Task: estimate the r2SCAN molecular dynamics result for the recoil ejection of HfS from the surface of m-HfO2(-111), bare before treatment, with S on O sites at 6.9 nm⁻² (kick along the outward normal to the group HfS as a whole with ligands that it shared with its neighbours, which has 4 Hf-S and 1 S-Hf bonds to the surface and whose Hf lies 1.21 Å below the highest atom, 1.31 nm² cell at 0 K, one trajectory after a recoil of 16.34 eV, the departing fragment being the kicked atoms with any ligands that hung on them, less any that have broken away).
Answer: kinetic energy of the leaving fragment in the normal direction, t = 120.43 fs 3.73 eV, kinetic energy of the leaving fragment in the normal direction, t = 147.43 fs 2.60 eV, kinetic energy of the leaving fragment in the normal direction, t = 183.43 fs 1.72 eV, kinetic energy of the leaving fragment in the normal direction, t = 234.12 fs 0.60 eV, kinetic energy of the leaving fragment in the normal direction, t = 297.11 fs 0.63 eV and kinetic energy of the leaving fragment in the normal direction, t = 360.11 fs 1.11 eV